PBE gives a neutral vacancy on the Ta sublattice (VTa) (12-fold site) in tetragonal B2Ta3 (P4/mbm, tetragonal) (calculated in a cell of 30 atoms) a density of electronic states g(E) within roughly 0.4 eV on either side of the Fermi level of 0.343 states/eV per atom.